{"compound": "BiInCoLa2", "space_group": "P4/mmm", "method": "r2SCAN+rVV10", "quadrupole coupling size (Co) [MHz]": 144, "highest NQR line (Co) [MHz]": 30.9, "field gradient Vzz (In) [×10²¹ V/m²]": -45.1, "field gradient's asymmetry (In)": 0.00, "quadrupole coupling size (In) [MHz]": 842, "highest NQR line (In) [MHz]": 140}
{"compound": "Ag2TlAsS4", "space_group": "I222", "method": "r2SCAN", "quadrupole coupling size (As) [MHz]": 6.12, "highest NQR line (As) [MHz]": 3.09, "field gradient Vzz (S) [×10²¹ V/m²]": 20.1, "field gradient's asymmetry (S)": 0.39, "quadrupole coupling size (S) [MHz]": 33.8, "highest NQR line (S) [MHz]": 17.3}
{"compound": "Ca2Ni4SbAs3", "space_group": "P-4m2", "method": "r2SCAN", "quadrupole coupling size (Sb) [MHz]": 284, "highest NQR line (Sb) [MHz]": 85.3}
{"compound": "C11H9BrN4S", "space_group": "Pc", "method": "r2SCAN+rVV10", "quadrupole coupling size (Br) [MHz]": 541, "highest NQR line (Br) [MHz]": 271}
{"compound": "TaNbMo6", "space_group": "Amm2", "method": "r2SCAN", "quadrupole coupling size (Nb) [MHz]": 9.55, "highest NQR line (Nb) [MHz]": 1.57}
{"compound": "Rb2K6Au2O", "space_group": "P-31m", "method": "r2SCAN", "quadrupole coupling size (K) [MHz]": 4.86, "highest NQR line (K) [MHz]": 2.43, "field gradient Vzz (O) [×10²¹ V/m²]": 0.23, "field gradient's asymmetry (O)": 0.04, "quadrupole coupling size (O) [MHz]": 0.144, "highest NQR line (O) [MHz]": 0.043}
{"compound": "Al8Cr4Sc", "space_group": "I4/mmm", "method": "r2SCAN", "quadrupole coupling size (Cr) [MHz]": 12.2, "highest NQR line (Cr) [MHz]": 6.12}
{"compound": "La6Bi2Te3S", "space_group": "C2/m", "method": "r2SCAN+rVV10", "quadrupole coupling size (S) [MHz]": 2.51, "highest NQR line (S) [MHz]": 1.26}
{"compound": "NaBiMoO4(SO4)", "space_group": "I-4", "method": "r2SCAN", "quadrupole coupling size (Bi) [MHz]": 219, "highest NQR line (Bi) [MHz]": 36.4, "field gradient Vzz (Mo) [×10²¹ V/m²]": 5.14, "field gradient's asymmetry (Mo)": 0.00, "quadrupole coupling size (Mo) [MHz]": 2.73, "highest NQR line (Mo) [MHz]": 0.820}
{"compound": "TiHfSb", "space_group": "P4/nmm", "method": "r2SCAN", "quadrupole coupling size (Ti) [MHz]": 13.0, "highest NQR line (Ti) [MHz]": 2.78, "field gradient Vzz (Sb) [×10²¹ V/m²]": 0.60, "field gradient's asymmetry (Sb)": 0.00, "quadrupole coupling size (Sb) [MHz]": 7.83, "highest NQR line (Sb) [MHz]": 2.35}
{"compound": "RhNiSr3O6", "space_group": "R-3c", "method": "r2SCAN+U", "quadrupole coupling size (Ni) [MHz]": 21.3, "highest NQR line (Ni) [MHz]": 10.9, "field gradient Vzz (Rh) [×10²¹ V/m²]": -15.2, "field gradient's asymmetry (Rh)": 0.25, "field gradient Vzz (O) [×10²¹ V/m²]": 6.86, "field gradient's asymmetry (O)": 0.91}
{"compound": "HgCaRbCl5", "space_group": "C2/c", "method": "r2SCAN+rVV10", "quadrupole coupling size (Ca) [MHz]": 2.52, "highest NQR line (Ca) [MHz]": 0.540}
{"compound": "ZrHf2Se", "space_group": "Cmcm", "method": "r2SCAN", "quadrupole coupling size (Zr) [MHz]": 45.4, "highest NQR line (Zr) [MHz]": 13.5, "field gradient Vzz (Se) [×10²¹ V/m²]": -3.94, "field gradient's asymmetry (Se)": 0.64}
{"compound": "LiMgMoF6", "space_group": "P-31c", "method": "r2SCAN+U", "quadrupole coupling size (Mg) [MHz]": 0.614, "highest NQR line (Mg) [MHz]": 0.184, "field gradient Vzz (Mo) [×10²¹ V/m²]": 1.81, "field gradient's asymmetry (Mo)": 0.00, "quadrupole coupling size (Mo) [MHz]": 0.963, "highest NQR line (Mo) [MHz]": 0.289}
{"compound": "BaCaPCl", "space_group": "R3m", "method": "r2SCAN+rVV10", "quadrupole coupling size (Ca) [MHz]": 2.58, "highest NQR line (Ca) [MHz]": 0.554, "field gradient Vzz (P) [×10²¹ V/m²]": 1.40, "field gradient's asymmetry (P)": 0.00, "field gradient Vzz (Cl) [×10²¹ V/m²]": -1.88, "field gradient's asymmetry (Cl)": 0.00}
{"compound": "Zn4CuNi2", "space_group": "I4/mmm", "method": "r2SCAN", "quadrupole coupling size (Cu) [MHz]": 21.6, "highest NQR line (Cu) [MHz]": 10.8, "field gradient Vzz (Zn) [×10²¹ V/m²]": 6.80, "field gradient's asymmetry (Zn)": 0.42, "quadrupole coupling size (Zn) [MHz]": 20.1, "highest NQR line (Zn) [MHz]": 5.83}